Relaxed structures from a DFT study of interstitial He at the Si core of the 90° Shockley partial in SiC (F-43m)

They can include metastable forms and reference structures, such as a clean host or a free molecule. Learned potentials proposed many of the starting structures, and made any amorphous part.

The defect in the dipole's cell (C288HeSi288, charge +1, net moment 1 μB), relaxed in r2SCAN:
577
Lattice="15.0888 -15.1411 0.0158 16.9147 15.1411 -0.0209 0 0 12.3218" pbc="T T T"
Si 17.457 -12.283 0.013
C 12.054 -10.416 0.01
Si 13.836 -9.78 0.009
C 8.44 -7.887 0.017
C 15.643 -5.363 0.003
C 20.926 -5.379 0.004
Si 22.699 -4.783 0.021
Si 6.593 -4.713 0.012
C 22.752 -2.899 0.022
C 27.845 -2.915 0.007
C 6.505 -2.813 0.007
Si 2.873 -2.196 0.013
C 2.622 -0.308 0.034
C 14.285 -0.311 -0.001
Si 0.811 0.322 0.005
Si 6.058 0.377 0.031
C 16.275 2.213 -0.005
C 27.268 2.157 0.005
Si 29.044 2.828 -0.006
C 18.151 4.734 -0.001
C 23.547 4.68 0.028
C 12.865 4.775 0.002
Si 25.35 5.326 0.004
Si 14.633 5.386 0
Si 19.949 5.354 0.004
C 9.339 7.247 -0.004
C 14.635 7.259 0.004
C 19.964 7.252 0.002
Si 11.104 7.858 0.018
Si 16.401 7.891 -0.001
Si 21.752 7.882 0.007
C 11.081 9.718 0.046
C 16.363 9.776 -0.005
C 21.726 9.785 -0.003
Si 12.827 10.358 0.004
Si 18.126 10.409 -0.007
C 18.031 12.299 -0.014
Si 14.47 12.909 -0.018
Si 11.033 0.575 0.075
Si 23.544 2.755 0.064
Si 24.523 -2.322 0.169
C 25.056 -0.499 0.605
C 26.59 -0.493 1.316
Si 8.725 0.543 1.266
C 13.053 -12.936 1.547
C 14.738 -10.406 1.549
C 20.031 -10.364 1.532
Si 16.505 -9.771 1.548
C 11.129 -7.89 1.547
C 16.491 -7.884 1.544
C 21.775 -7.878 1.537
Si 12.928 -7.258 1.547
Si 23.545 -7.288 1.549
Si 18.26 -7.249 1.543
C 12.963 -5.353 1.545
C 18.291 -5.368 1.541
C 7.541 -5.311 1.549
Si 20.066 -4.752 1.544
Si 9.358 -4.688 1.518
Si 14.77 -4.732 1.543
C 20.148 -2.868 1.538
C 9.388 -2.776 1.47
C 14.875 -2.836 1.543
Si 11.328 -2.186 1.54
Si 16.696 -2.205 1.536
C 22.171 -0.381 1.488
C 16.931 -0.318 1.523
Si 13.494 0.343 1.547
Si 18.761 0.312 1.496
Si 30.174 0.312 1.511
C 3.262 2.23 1.536
C 13.64 2.228 1.536
C 18.958 2.2 1.526
C 8.439 2.338 1.478
Si 20.794 2.804 1.532
Si 4.979 2.911 1.522
Si 15.428 2.856 1.537
Si 10.199 2.963 1.539
C 15.493 4.74 1.54
C 20.844 4.708 1.542
C 26.243 4.664 1.539
C 10.216 4.801 1.538
Si 6.693 5.41 1.509
Si 11.989 5.389 1.545
Si 17.275 5.37 1.539
C 22.663 7.247 1.549
C 17.289 7.26 1.54
Si 13.747 7.877 1.546
Si 19.07 7.891 1.54
C 13.713 9.752 1.548
C 19.039 9.787 1.536
Si 15.462 10.397 1.536
Si 20.817 10.428 1.537
C 15.371 12.282 1.524
Si 17.108 12.931 1.524
C 16.89 14.822 1.519
Si 14.814 -12.295 1.551
Si 11.131 -9.808 1.552
Si 7.54 -7.242 1.559
C 23.541 -5.442 1.558
Si 25.291 -4.835 1.624
C 3.822 -2.813 1.558
Si 21.924 -2.271 1.552
Si 26.965 -2.328 1.554
Si 5.602 -2.149 1.575
C 5.345 -0.257 1.616
C 11.697 -0.289 1.567
Si 3.478 0.346 1.566
Si 26.269 2.725 1.552
Si 22.652 5.324 1.567
C 11.987 7.247 1.555
C 25.263 -2.993 1.714
C 24.383 2.107 1.656
Si 23.92 0.233 1.868
C 9.096 -0.284 2.918
Si 8.589 -2.127 3.031
C 29.279 -0.336 3.011
Si 21.34 0.269 3.017
Si 27.402 0.265 2.963
Si 7.568 2.967 3.037
C 7.577 4.811 3.046
C 15.716 -12.926 3.09
Si 17.462 -12.284 3.095
C 12.051 -10.424 3.089
C 17.395 -10.401 3.087
Si 13.833 -9.784 3.087
Si 19.147 -9.757 3.083
C 8.44 -7.888 3.097
C 13.823 -7.888 3.085
C 19.131 -7.886 3.082
Si 15.607 -7.257 3.084
Si 20.893 -7.27 3.08
Si 10.236 -7.241 3.086
C 15.644 -5.366 3.081
C 20.902 -5.414 3.083
C 10.256 -5.314 3.076
Si 22.668 -4.843 3.091
Si 12.078 -4.714 3.086
Si 17.431 -4.735 3.081
Si 6.647 -4.648 3.095
C 22.675 -3.018 3.088
C 27.848 -2.901 3.102
C 12.163 -2.807 3.097
C 17.533 -2.847 3.077
C 6.642 -2.673 3.095
Si 2.864 -2.199 3.092
Si 14.023 -2.195 3.086
Si 19.325 -2.223 3.075
C 2.627 -0.307 3.089
C 14.272 -0.308 3.099
C 19.544 -0.335 3.053
Si 0.822 0.324 3.072
Si 16.099 0.327 3.077
Si 10.858 0.359 3.103
C 11.012 2.243 3.062
C 16.28 2.213 3.074
C 21.657 2.156 3.095
C 27.244 2.163 3.065
C 5.821 2.355 3.073
Si 18.086 2.842 3.071
Si 29.033 2.817 3.061
Si 12.79 2.864 3.078
C 12.844 4.739 3.082
C 18.156 4.735 3.076
C 23.544 4.679 3.128
Si 25.351 5.323 3.087
Si 9.34 5.41 3.077
Si 14.619 5.368 3.081
Si 19.955 5.357 3.081
C 14.627 7.247 3.084
C 9.337 7.258 3.082
C 19.975 7.263 3.079
Si 11.106 7.853 3.102
Si 16.395 7.884 3.08
Si 21.769 7.901 3.085
C 11.09 9.703 3.128
C 16.359 9.771 3.076
C 21.759 9.827 3.077
Si 12.826 10.361 3.094
Si 18.122 10.406 3.074
C 18.025 12.296 3.065
Si 14.465 12.918 3.056
Si 6.007 0.506 3.221
Si 23.533 2.756 3.185
Si 24.356 -2.346 3.266
C 23.843 -0.513 3.731
Si 8.102 0.515 4.271
C 22.304 -0.501 4.403
C 26.734 -0.38 4.548
C 13.039 -12.939 4.623
Si 14.808 -12.301 4.629
C 14.734 -10.41 4.629
C 20.028 -10.361 4.632
Si 11.15 -9.786 4.63
Si 16.502 -9.774 4.628
C 11.14 -7.878 4.624
C 16.488 -7.887 4.625
C 21.776 -7.876 4.622
Si 12.935 -7.252 4.624
Si 18.257 -7.254 4.622
Si 23.545 -7.278 4.637
Si 7.542 -7.238 4.637
C 12.971 -5.354 4.62
C 18.286 -5.375 4.622
C 23.543 -5.425 4.644
C 7.548 -5.304 4.634
Si 20.06 -4.765 4.621
Si 9.363 -4.672 4.626
Si 14.775 -4.732 4.621
C 20.135 -2.892 4.618
C 3.806 -2.832 4.625
C 14.883 -2.84 4.619
C 9.4 -2.738 4.624
Si 21.906 -2.327 4.61
Si 26.959 -2.271 4.631
Si 16.698 -2.205 4.617
Si 5.572 -2.149 4.633
C 16.93 -0.318 4.613
Si 3.417 0.336 4.649
Si 13.433 0.343 4.646
Si 18.74 0.316 4.598
Si 30.153 0.309 4.571
C 3.253 2.229 4.624
C 13.633 2.223 4.617
C 18.946 2.205 4.614
C 8.437 2.324 4.555
Si 20.775 2.819 4.619
Si 26.339 2.805 4.637
Si 4.974 2.914 4.626
Si 10.192 2.911 4.603
Si 15.423 2.85 4.615
C 15.491 4.736 4.619
C 20.838 4.72 4.626
C 26.279 4.709 4.622
C 10.214 4.772 4.608
Si 22.646 5.338 4.649
Si 6.694 5.408 4.599
Si 11.983 5.377 4.626
Si 17.274 5.367 4.618
C 11.986 7.239 4.637
C 17.288 7.256 4.619
C 22.663 7.257 4.63
Si 13.747 7.871 4.626
Si 19.068 7.886 4.62
C 13.715 9.744 4.627
C 19.035 9.78 4.614
Si 15.461 10.398 4.615
Si 20.812 10.419 4.615
C 15.369 12.287 4.602
Si 17.109 12.932 4.603
C 16.891 14.824 4.585
Si 25.3 -4.823 4.683
C 25.277 -2.972 4.739
Si 11.291 -2.157 4.652
C 5.165 -0.283 4.686
C 11.572 -0.269 4.691
C 24.557 2.141 4.741
Si 24.988 0.259 4.953
C 7.823 -0.286 5.969
Si 21.513 0.261 6.046
Si 19.337 -2.22 6.15
Si 8.318 -2.143 6.098
C 19.631 -0.337 6.098
C 29.362 -0.339 6.127
Si 16.094 0.325 6.147
Si 27.568 0.263 6.081
C 21.689 2.158 6.136
C 5.873 2.256 6.148
Si 7.584 2.939 6.109
C 7.577 4.793 6.13
Si 9.342 5.394 6.148
C 18.03 12.299 6.147
Si 14.47 12.908 6.143
C 15.709 -12.927 6.172
Si 17.456 -12.284 6.175
C 12.055 -10.417 6.171
C 17.394 -10.397 6.169
Si 13.836 -9.78 6.17
Si 19.145 -9.74 6.165
C 8.442 -7.883 6.178
C 13.823 -7.884 6.166
C 19.136 -7.868 6.164
Si 15.607 -7.255 6.166
Si 20.904 -7.25 6.162
Si 10.241 -7.246 6.165
C 15.644 -5.363 6.163
C 20.926 -5.379 6.166
C 10.272 -5.331 6.151
Si 22.699 -4.783 6.182
Si 6.599 -4.699 6.173
Si 12.089 -4.719 6.16
Si 17.432 -4.734 6.161
C 22.752 -2.899 6.183
C 27.845 -2.915 6.168
C 6.524 -2.805 6.169
C 12.194 -2.824 6.156
C 17.538 -2.844 6.157
Si 2.873 -2.197 6.174
Si 14.034 -2.198 6.158
C 2.619 -0.309 6.196
C 14.293 -0.313 6.156
Si 0.811 0.322 6.167
Si 6.047 0.362 6.184
C 16.276 2.213 6.155
C 27.268 2.157 6.166
C 11.07 2.349 6.152
Si 18.08 2.844 6.153
Si 23.544 2.756 6.225
Si 29.044 2.828 6.155
Si 12.824 2.904 6.158
C 18.152 4.734 6.16
C 23.548 4.682 6.189
C 12.866 4.767 6.164
Si 25.351 5.328 6.165
Si 14.63 5.381 6.162
Si 19.95 5.355 6.165
C 9.338 7.246 6.157
C 14.635 7.257 6.165
C 19.965 7.253 6.163
Si 11.103 7.857 6.179
Si 16.4 7.89 6.16
Si 21.755 7.886 6.168
C 11.08 9.717 6.207
C 16.362 9.776 6.156
C 21.73 9.789 6.158
Si 12.827 10.358 6.165
Si 18.126 10.409 6.154
Si 24.523 -2.322 6.33
Si 10.913 0.504 6.296
C 25.056 -0.499 6.766
Si 8.814 0.507 7.331
C 26.59 -0.493 7.477
C 9.41 -2.733 7.61
C 22.17 -0.38 7.648
C 8.449 2.32 7.631
C 13.054 -12.936 7.708
Si 14.814 -12.296 7.712
C 14.738 -10.406 7.71
C 20.031 -10.367 7.693
Si 11.131 -9.808 7.712
Si 16.505 -9.771 7.709
C 11.131 -7.89 7.707
C 16.49 -7.884 7.706
C 21.775 -7.88 7.698
Si 12.93 -7.258 7.707
Si 23.544 -7.288 7.709
Si 7.544 -7.235 7.72
Si 18.26 -7.249 7.704
C 12.967 -5.355 7.704
C 18.291 -5.367 7.703
C 23.541 -5.442 7.718
C 7.549 -5.299 7.709
Si 20.066 -4.751 7.705
Si 9.367 -4.667 7.669
Si 14.773 -4.731 7.703
C 20.148 -2.867 7.698
C 3.824 -2.814 7.717
C 14.881 -2.837 7.702
Si 21.924 -2.27 7.713
Si 26.965 -2.328 7.715
Si 11.337 -2.152 7.678
Si 16.699 -2.203 7.695
Si 5.607 -2.149 7.73
C 11.76 -0.298 7.74
C 16.938 -0.317 7.68
Si 3.48 0.344 7.728
Si 13.505 0.332 7.71
Si 18.763 0.313 7.655
Si 30.175 0.312 7.673
C 3.261 2.229 7.697
C 13.647 2.222 7.698
C 18.96 2.201 7.686
Si 26.269 2.726 7.712
Si 20.796 2.805 7.692
Si 4.98 2.905 7.68
Si 15.427 2.854 7.697
Si 10.199 2.955 7.681
C 15.494 4.739 7.701
C 20.846 4.71 7.702
C 26.244 4.665 7.7
C 10.218 4.8 7.697
Si 22.654 5.327 7.728
Si 6.694 5.407 7.669
Si 11.989 5.387 7.702
Si 17.275 5.37 7.7
C 11.988 7.247 7.716
C 17.289 7.26 7.701
C 22.666 7.252 7.71
Si 13.747 7.877 7.706
Si 19.07 7.891 7.701
C 13.713 9.752 7.709
C 19.04 9.787 7.697
Si 15.462 10.397 7.697
Si 20.819 10.429 7.696
C 15.371 12.282 7.685
Si 17.109 12.931 7.685
C 16.892 14.822 7.683
Si 25.291 -4.835 7.785
C 5.34 -0.259 7.78
C 24.383 2.107 7.817
C 25.262 -2.993 7.875
Si 23.919 0.233 8.029
C 9.102 -0.28 9.063
Si 27.402 0.265 9.124
C 12.051 -10.424 9.25
C 17.395 -10.402 9.249
Si 13.833 -9.784 9.249
Si 19.148 -9.758 9.242
C 13.823 -7.888 9.246
C 19.131 -7.887 9.243
Si 15.607 -7.256 9.245
Si 20.893 -7.27 9.24
Si 10.237 -7.239 9.243
C 15.644 -5.365 9.243
C 20.902 -5.414 9.244
C 10.258 -5.31 9.229
Si 12.081 -4.714 9.242
Si 17.431 -4.734 9.242
C 22.675 -3.018 9.249
C 12.173 -2.81 9.24
C 17.533 -2.846 9.238
Si 14.033 -2.192 9.242
Si 19.325 -2.222 9.236
Si 8.597 -2.115 9.183
C 19.545 -0.334 9.215
C 29.279 -0.336 9.172
Si 0.826 0.324 9.235
Si 16.113 0.326 9.239
Si 21.34 0.27 9.178
Si 10.875 0.357 9.234
C 11.016 2.245 9.216
C 16.286 2.214 9.235
C 27.244 2.163 9.225
C 5.825 2.349 9.233
Si 18.089 2.843 9.231
Si 29.033 2.818 9.222
Si 12.793 2.864 9.229
Si 7.576 2.954 9.175
C 12.846 4.741 9.241
C 18.158 4.736 9.237
C 7.579 4.805 9.204
Si 25.352 5.324 9.247
Si 9.34 5.409 9.23
Si 14.62 5.369 9.24
Si 19.957 5.358 9.242
C 14.628 7.248 9.244
C 9.337 7.258 9.241
C 19.976 7.264 9.24
Si 16.396 7.885 9.24
Si 21.77 7.902 9.246
C 16.359 9.772 9.237
C 21.761 9.828 9.237
Si 18.123 10.407 9.234
C 18.026 12.297 9.226
Si 14.465 12.918 9.217
C 15.717 -12.926 9.252
Si 17.464 -12.285 9.255
C 8.441 -7.887 9.257
Si 22.668 -4.843 9.251
Si 6.65 -4.645 9.254
C 27.848 -2.901 9.263
C 6.644 -2.673 9.253
Si 2.866 -2.199 9.25
C 2.634 -0.307 9.256
C 14.306 -0.307 9.259
C 21.657 2.157 9.256
Si 23.533 2.756 9.346
C 23.545 4.68 9.289
Si 11.106 7.853 9.26
C 11.09 9.703 9.289
Si 12.826 10.361 9.254
Si 24.356 -2.346 9.427
Si 6.019 0.501 9.377
C 23.843 -0.513 9.892
Si 8.12 0.518 10.412
C 22.303 -0.501 10.564
C 26.734 -0.38 10.708
Si 30.153 0.309 10.732
C 8.439 2.326 10.714
Si 10.187 2.923 10.739
C 16.891 14.824 10.747
C 13.039 -12.939 10.784
Si 14.808 -12.301 10.79
C 14.734 -10.41 10.79
C 20.03 -10.362 10.792
Si 11.149 -9.785 10.79
Si 16.502 -9.774 10.789
C 11.139 -7.877 10.784
C 16.488 -7.887 10.786
C 21.777 -7.877 10.782
Si 12.934 -7.252 10.785
Si 18.257 -7.253 10.783
Si 23.545 -7.278 10.797
Si 7.541 -7.241 10.798
C 12.969 -5.352 10.781
C 18.286 -5.375 10.783
C 23.543 -5.426 10.804
C 7.544 -5.31 10.794
Si 20.059 -4.765 10.782
Si 25.3 -4.823 10.843
Si 9.36 -4.682 10.779
Si 14.774 -4.731 10.783
C 20.134 -2.892 10.78
C 3.806 -2.831 10.785
C 9.391 -2.763 10.77
C 14.882 -2.839 10.782
Si 21.906 -2.327 10.771
Si 26.959 -2.271 10.792
Si 5.571 -2.154 10.787
Si 11.314 -2.176 10.779
Si 16.699 -2.204 10.779
C 11.603 -0.256 10.83
C 16.936 -0.317 10.779
Si 3.428 0.338 10.814
Si 18.743 0.316 10.762
Si 13.465 0.35 10.787
C 3.258 2.229 10.786
C 13.638 2.23 10.776
C 18.947 2.206 10.776
Si 20.775 2.819 10.781
Si 26.339 2.805 10.798
Si 4.978 2.914 10.781
Si 15.429 2.855 10.773
C 15.493 4.739 10.78
C 20.838 4.719 10.787
C 26.279 4.709 10.782
C 10.214 4.778 10.766
Si 22.646 5.337 10.81
Si 6.696 5.407 10.754
Si 11.984 5.381 10.781
Si 17.276 5.368 10.778
C 11.986 7.241 10.797
C 17.288 7.257 10.78
C 22.661 7.255 10.791
Si 13.748 7.872 10.786
Si 19.069 7.886 10.78
C 13.716 9.744 10.787
C 19.036 9.781 10.774
Si 15.462 10.398 10.776
Si 20.812 10.419 10.774
C 15.37 12.287 10.763
Si 17.11 12.932 10.763
C 25.277 -2.972 10.9
C 5.19 -0.285 10.855
C 24.557 2.141 10.901
Si 24.988 0.259 11.114
C 7.89 -0.288 12.16
Si 21.513 0.26 12.208
Si 27.567 0.263 12.242
C 15.711 -12.926 12.332
C 17.395 -10.397 12.33
Si 19.146 -9.74 12.324
C 13.822 -7.883 12.328
C 19.136 -7.868 12.324
Si 15.607 -7.255 12.327
Si 20.905 -7.251 12.322
Si 10.239 -7.249 12.325
C 10.266 -5.336 12.313
Si 12.084 -4.723 12.321
Si 17.431 -4.734 12.323
C 12.183 -2.822 12.318
C 17.536 -2.844 12.32
Si 8.284 -2.198 12.265
Si 14.031 -2.199 12.32
Si 19.337 -2.22 12.312
He 10.054 -1.177 12.286
C 19.632 -0.338 12.262
C 29.362 -0.339 12.287
Si 16.095 0.326 12.311
C 21.689 2.157 12.297
C 5.877 2.262 12.311
C 11.062 2.38 12.309
Si 18.081 2.844 12.314
Si 7.583 2.949 12.259
Si 12.84 2.92 12.315
C 7.579 4.796 12.29
Si 9.342 5.397 12.306
